Gd3Al5O12 (Ia-3d)
functional: r2SCAN, with HSE06's ε∞
highest vibration at Γ, with the longitudinal shift: 850 cm⁻¹

Ba12Hf6Zr5TiO36 (C2/m)
functional: r²SCAN
highest vibration at Γ, with the longitudinal shift: 801 cm⁻¹

Gd2CuMnO6 (P21/m)
functional: r2SCAN+U, with HSE06's ε∞
highest vibration at Γ, with the longitudinal shift: 690 cm⁻¹
largest principal refractive index: 2.41

Nb2VO4 (Pnnm)
functional: r2SCAN+U, with PBEsol+U's ε∞
highest vibration at Γ, with the longitudinal shift: 716 cm⁻¹

ScNb3O6 (R-3)
functional: r2SCAN, with PBEsol+U's ε∞
highest vibration at Γ, with the longitudinal shift: 766 cm⁻¹

CuZnTiO4 (Imma)
functional: r2SCAN, with HSE06's ε∞
highest vibration at Γ, with the longitudinal shift: 704 cm⁻¹

Mn4Ti3Ge2O18 (C2/m)
functional: r2SCAN+U, with PBEsol+U's ε∞
highest vibration at Γ, with the longitudinal shift: 815 cm⁻¹
static birefringence: 2.46

TiV2O6 (C2/m)
functional: r2SCAN+U, with HSE06's ε∞
highest vibration at Γ, with the longitudinal shift: 1034 cm⁻¹
largest principal refractive index: 2.36

Gd2Si3O9 (P63/mcm)
functional: r2SCAN, with HSE06's ε∞
highest vibration at Γ, with the longitudinal shift: 1136 cm⁻¹

Cu(BF4)F (P-1)
functional: r2SCAN+U+rVV10, with HSE06's ε∞
highest vibration at Γ, with the longitudinal shift: 1181 cm⁻¹
total width of the hyperbolic ranges: 305 cm⁻¹

NiTi2O5 (Cmcm)
functional: r2SCAN+U, with HSE06's ε∞
highest vibration at Γ, with the longitudinal shift: 889 cm⁻¹
static birefringence: 0.61

La2Cu2O5 (Pbam)
functional: r2SCAN+U, with HSE06's ε∞
highest vibration at Γ, with the longitudinal shift: 672 cm⁻¹
static birefringence: 0.61

LaO(O3) (Pmn21)
functional: r2SCAN+rVV10, with HSE06's ε∞
highest vibration at Γ, with the longitudinal shift: 1110 cm⁻¹
total width of the hyperbolic ranges: 374 cm⁻¹

NaGdTi2O6 (Cmc21)
functional: r2SCAN, with HSE06's ε∞
highest vibration at Γ, with the longitudinal shift: 895 cm⁻¹

MnTi2O6 (Pnnm)
functional: r2SCAN, with HSE06's ε∞
highest vibration at Γ, with the longitudinal shift: 830 cm⁻¹
static birefringence: 4.11

InWO4 (Cmmm)
functional: r2SCAN+U, with HSE06's ε∞
highest vibration at Γ, with the longitudinal shift: 843 cm⁻¹
static birefringence: 2.43